[r2SCAN+rVV10 with HSE06 band edges] NiAl(110) on ZrO2(−111) (baddeleyite structure): E_c − E_F at the interface = 1.46 eV